First-principles data

We ran BLYP on corundum-type O3V2 (remark: doubtful: it includes the strain energy of another functional's geometry) and found that its formation enthalpy is -2.49 eV atom⁻¹. Measurements on it find a formation enthalpy of -1230 kJ/mol (298 K).

We ran DFT-r2SCAN on Zn2Si2SbAs3 in C2 and found that its formation enthalpy is -0.20 eV atom⁻¹.

We ran MACE-MPA-0+D3(BJ) (machine-learned potential) on AlGeO8Sc3 in Cm, no. 8 and found that its formation enthalpy is -3.11 eV atom⁻¹.

We ran SevenNet-0+D3(BJ) (machine-learned potential) on AsH4Sb3Sr4 in Cm, no. 8 (remark: doubtful: it relaxed to a cell whose proportions differ from the given one's by over 8%) and found that its formation enthalpy is -0.71 eV atom⁻¹.

We ran DFT (LDA) on Ba2GeO6Zr in Fm-3m, no. 225 (remark: doubtful: it includes the strain energy of another functional's geometry) and found that its formation enthalpy is -3.22 eV atom⁻¹.

When Rb2AuF in R-3m is calculated with DFT-PBEsol, the formation enthalpy is -1.31 eV atom⁻¹.

We ran SCAN+rVV10 on defect stannite Ga2S4Zn (remark: doubtful: it includes the strain energy of another functional's geometry) and found that its formation enthalpy is -0.88 eV atom⁻¹.

When Cd5Mg2Te7 in R3m, no. 160 is calculated with r2SCAN+SOC (remark: doubtful: it includes the strain energy of another functional's geometry), the formation enthalpy is -0.70 eV atom⁻¹.

When F2O6P2Zr in P-3m1, no. 164 is calculated with rVV10, the formation enthalpy is -2.81 eV atom⁻¹.

When C2InMgZr4 in P-6m2, no. 187 is calculated with OFR2, the formation enthalpy is -0.69 eV atom⁻¹.

We ran TM on Ag5Rh in P4/mmm, no. 123 (remark: doubtful: it includes the strain energy of another functional's geometry) and found that its formation enthalpy is 0.12 eV atom⁻¹.

When BaO4PbSn in Cmcm, no. 63 is calculated with LAK (remark: doubtful: it includes the strain energy of another functional's geometry), the formation enthalpy is -2.13 eV atom⁻¹.